Computed values

## HfRhPtZn in I-4m2, tetragonal, neutral point defect v_Zn, 32-atom supercell, elemental reference states
HSE results
remark: doubtful: it includes the strain energy of another functional's geometry
defect formation enthalpy ΔHf: 2.03 eV